lead tin oxide (PbSn₂O₃) [P2₁/m, No. 11] by LDA -> DOS within ~0.4 eV of E_F 0.035 states/eV per atom
SrPbTi2O6 [I4mm] by PBE -> cell length a 5.534 Å, unit-cell parameter c 8.394 Å
indium gallium arsenide (In₃Ga₂As₅) [Cm, No. 8] by PET-OMAD-S (machine-learned potential) -> Debye temperature from elastic wave velocities 253.8 K
tungsten molybdenum carbide (WMo₂C₃) [P6̄m2, No. 187], (112̄0) surface plane, 5.8 Å thick film by LDA -> surface energy per unit area 4.1 J m⁻²
Cd₃ZnTe₂Se₂ [Cmm2, No. 35] by MACE-MPA-0+D3(BJ) (machine-learned potential) -> bulk elastic modulus 46 GPa
hafnium zirconium oxide (Hf₃ZrO₈) [I4̄2m, No. 121], neutral interstitial hydrogen, 24 atoms/cell by r2SCAN -> maximum atomic displacement in the host lattice 0.506 Å
GeSb₂STe₃ [R3m, No. 160] by LDA -> frequency of the lowest Γ-point optical mode (negative values denote imaginary frequencies) 41.21 cm^-1
SrCaSTe(112̄0) slab [R3m, No. 160], 6.6 Å thick film by PW91 -> calculated bandgap energy 1.3 eV
SnBi intermetallic [Cmce, No. 64], (0 0 1) surface plane, 6.5 Å thick film by PBEsol -> average nearest-neighbor distance 3.022 Å, extent of the slab's atomic coordinates along the surface normal 4.387 Å, closest atom–atom distance 2.978 Å
pyrite-type zinc diselenide(1 1 0) slab [Pa3̄, No. 205], 9.0 Å thick film by PBE -> ionization energy 5.2 eV
Ti₃CN₂(0 0 1) slab [Immm, No. 71], 4.5 Å thick film by PBEsol -> average nearest-neighbor distance 2.065 Å, extent of the slab's atomic coordinates along the surface normal 2.937 Å, closest atom–atom distance 2.033 Å
Pb₂SnSSe₂(112̄0) slab [P3m1, No. 156], 4.3 Å thick film by PBE -> electron affinity χ 3.3 eV
In₅P₂Sb₃ [Imm2, No. 44] by PBEsol -> E_f -0.1 eV per atom
Sb3GaSe2Te4 [Cm], sheet, 1 layer by PBE+D3(BJ) (remark: doubtful) -> ionization energy 4.6 eV
lithium copper vanadium sulfide (Li₂CuVS₄) [P4̄2m, No. 111] by LAK (remark: doubtful: the cell and its end members may not have kept one structure) -> energy of mixing ΔE_mix (reference states: Cu₃VS₄ and Li₃VS₄, both in space group P4̄3m) -6.117 meV per atom
Sb2SeTe2, Bi substituting for Se in a sheet, under +1.2% of biaxial strain in its plane, 1 in 7 by HSE06 (remark: doubtful) -> net spin magnetization integrated over the cell 1 μB